{"compound": "Fr2KAgF6", "space_group": "Fm-3m", "system": "neutral F interstitial, 30-atom cell", "method": "r²SCAN+D4", "mean density of states in a window of roughly ±0.4 eV centred on E_F [states/eV per atom]": 0.642}